1. PtAu [#129], neutral Pt-on-Au antisite defect, Pt-rich environment, 36 atoms per supercell: DFT-PBEsol formation energy 0.19 eV
2. SrIrRh2Ga4 [#166], neutral Sr vacancy defect, 32-atom simulation cell: DFT-PBEsol density of electronic states g(E) within roughly 0.4 eV on either side of the Fermi level 0.380 states/eV per atom